Computed values

Within DFT (r2SCAN), bcc Ta Σ3 (112)[1-10] symmetric tilt grain boundary containing C solute (one solute atom per 0.80 nm²) (remark: this method missed its lab check) is found to have a segregation energy from interstitial solution in bulk tantalum to the energetically most favourable site (negative if bound) of -0.49 eV.